First-principles data

Th3Pt4 (#148) by r²SCAN -> net magnetization 0.00 μB/atom